Computed values

DyCoSi2 (Cmcm) was studied in r2SCAN meta-GGA, where its ε1 at 633 nm equals 1.5 and its imaginary part of the dielectric constant at a wavelength of 633 nm equals 11. Within r2SCAN meta-GGA, SrCrNiAs2 (I-4m2) is found to have an electronic DOS at the Fermi energy of 0.24 per eV per atom.